Simulation summary

An ordered monolayer of the thiol C11H24OS (R-SH → RS* + ½ H2, R = 11-hydroxyundecyl) on uncoated TiN(100) substrate (4.48 molecules per square nanometre, with 2 in the computational cell) was studied in BEEF-vdW on rev-vdW-DF2 geometries (remark: not checked against measurements), where its energy change per molecule on reaction of the gas with the uncoated surface (negative if energy is released) equals -1.64 eV and its work function of the bare surface equals 3.14 eV. Within HSE, a vacancy of Zr in monoclinic ZrO2 (space group P21/c) (charge -1, spin 1/2, about C1 symmetry, nucleus: Zr with 7 O at 1.92 to 2.75 Å, 2.75 Å from the atom with the most spin) (remark: the state is in doubt; the isotropic part is numerically unsure by about 3 MHz; the isotropic part lacks core polarization) is found to have an isotropic component of the ⁹¹Zr hyperfine tensor of 2.30 MHz. An O atom (neighbours Zn at 1.88 Å (which has 4 O), Zn at 1.93 Å (4 O), In at 2.01 Å (5 O); 2.99 Å from the defect) at an O vacancy holding one H (charge +1; as H on metal; the missing O was bonded to 2 In and 2 Zn; nearest metals In at 2.2 Å, Zn at 2.3 Å, Zn at 3.2 Å, In at 3.3 Å and Ga at 3.5 Å) in InGaZnO4 in a low-density amorphous state at 5.24 g/cm³ was studied in LAK on r2SCAN geometries (remark: such values missed their lab check; a learned potential made the glass; includes a lasting rearrangement of the glass), where its ¹⁷O quadrupolar coupling constant C_Q equals 5.16 MHz and its quadrupole asymmetry parameter η equals 0.35. Within LC-ωPBE-D3(BJ)/SMD//B3LYP-D4, the aqueous cleavage of the Si-Si bond of SiH2(OH)-SiH2PH2 (a cluster model of phosphorus-doped silicon) by F⁻ (3 additional explicit water molecules, 1 M etchant, associative mechanism) (remark: this method missed its lab check) is found to have a product-complex free energy at 25 °C, referenced to the free reactants of -44.1 kJ mol⁻¹.